- Ni$_4$ZnGa$_3$ (P4/mmm, no. 123): r2SCAN distance between the nearest nickel and gallium atoms 2.47 Å, distance between the nearest nickel and zinc atoms 2.50 Å
- ScGaAl$_6$ (Cmmm, no. 65): r2SCAN mean net atomic charge of Sc from Bader analysis 1.29 e, mean net atomic charge of Ga from Bader analysis -1.05 e, mean net atomic charge of Al from Bader analysis -0.04 e
- AgCuZrS$_3$ (Pnma, no. 62): r2SCAN volume per atom 20 Å3/atom
- CsAg$_3$Se$_2$ (C2/m, no. 12): r2SCAN+rVV10 ∂E$_g$/∂p 11.2 meV/GPa, calculated V(dE_g/dV) -0.40 eV, calculated logarithmic volume derivative of the minimum direct bandgap -0.63 eV, B 35.8 GPa
- BaYMnS$_4$ (P$\bar{1}$, no. 2): r2SCAN shifted to the HSE06 gap calculated absorption onset energy minus bandgap 0.15 eV, absorption threshold for vertical transitions at α = 10 μm⁻¹ 2.19 eV, α$_{direct}$ at λ = 589 nm 3.9 per μm, limiting efficiency of a 0.5-micrometre-thick solar cell based on the direct absorption spectrum 28.0 %
- Ag3Zn7Ga2 (P2/m): r2SCAN colour parameter L* 92, a* value 0.00, b* value -1, C*$_{ab}$ 1
- AgHgSbSe$_2$ (P2$_1$/m, no. 11): r2SCAN+rVV10 electron effective mass m* 0.30 m0
- Sr2AlSi (Amm2): r2SCAN volume-normalised absorption cross-section of a small spherical particle in water over 400–700 nm 17 μm²/μm³, volume-normalised absorption cross-section of a small spherical particle in water over 700–1350 nm 5.1 μm²/μm³